DFT results

| crystal | case | method | remark | ΔE_elec(singlet − triplet) [eV] |
|---|---|---|---|---|
| gaseous RuFCl2⁺ | triplet, cation of: dichlorofluororuthenium | ωB97M-V//ωB97X-D3(BJ) | the singlet is spin-contaminated, so the true gap is probably about twice this; a ground state's spin is unsure | 0.35 |
| gaseous Ti(NMe2)2 | name: bis(dimethylamido)titanium | B2GP-PLYP-D3(BJ)//ωB97X-D3(BJ) | the singlet is spin-contaminated, so the true gap is probably about twice this | 0.38 |
| gaseous Ge(OMe)⁻ | triplet, anion of: methoxogermanium | ωB97M-V//ωB97X-D3(BJ) | the singlet is spin-contaminated, so the true gap is probably about twice this | 0.19 |
| gaseous Co(acac)2⁻ | triplet, anion of: bis(acetylacetonato)cobalt | ωB97M-V//ωB97X-D3(BJ) | the singlet is spin-contaminated, so the true gap may differ much; a ground state's spin is unsure | 0.17 |